First-principles data

Ru(0001) (clean surface), surface Ru atom (bonded to 9 Ru, and to Br of the adsorbate; level with the adsorbate-free surface's top heavy atom; one of 9 alike) beside reacted SiBr4 (split into BrSi (on Ru) and 3 × Br (on Ru)), areal coverage of 0.99 per square nanometer by r²SCAN ΔSCF on r²SCAN+rVV10 geometries (remark: its lab check passed, but had no case like this; other products may be lower) -> Ru 3d5/2 core-electron binding energy (CEBE) from E_F on a scale anchored to one measured line 279.74 eV, E_B(Ru 3d5/2) − E_B(substrate Ru 3d5/2) -0.26 eV, initial-state contribution to the Ru 3d5/2 core-level shift relative to the substrate peak -0.21 eV, screening component of the substrate-referenced ruthenium 3d5/2 binding-energy shift -0.05 eV
cubic BAs in F-43m, Zn dopant on a B site, charge -1, no free-carrier scattering, 1e20 defects/cm³ by HSE06 (partly with r²SCAN force constants) + T-matrix and Boltzmann transport (remark: the same calculation in r2SCAN missed its lab check on dopants that give free carriers) -> ⟨τ_ph-def⁻¹⟩ at 1.5 THz (IFC perturbation only) 0.16 ns⁻¹, ⟨τ_ph-def⁻¹⟩ at 2 THz (IFC perturbation only) 0.54 ns⁻¹, ⟨τ_ph-def⁻¹⟩ at 3 THz (IFC perturbation only) 4.1 ns⁻¹, ⟨τ_ph-def⁻¹⟩ at 4 THz (IFC perturbation only) 55 ns⁻¹, ⟨τ_ph-def⁻¹⟩ at 6 THz (IFC perturbation only) 60 ns⁻¹, ⟨τ_ph-def⁻¹⟩ at 8 THz (IFC perturbation only) 29 ns⁻¹
regular O atom near the interface of HfO2/SiO2 on Si(001), 1.3 Å into the amorphous SiO2 from interface 4, the lower (001) face of Si against SiO2, total charge +1, reaction: H in a bond of the channel → H on the interface's O by HSE06 + transition-state theory with a kT/h prefactor (remark: one path at one site in one model; not checked against measurements) -> log₁₀ of the forward reaction rate (s⁻¹) including zero-point energy at 125 °C -11.1, log₁₀ of the forward reaction rate (s⁻¹) including zero-point energy at 400 °C -1.0, log10(k_rev/s⁻¹) with zero-point energy correction at 125 °C -6.6, log10(k_rev/s⁻¹) with zero-point energy correction at 400 °C 1.6
CH2CN on N/Ti-terminated TiN(100) by rev-vdW-DF2 (remark: this method missed its lab check) -> formation energy (gas-phase references: CH4, NH3, H2) 2.56 eV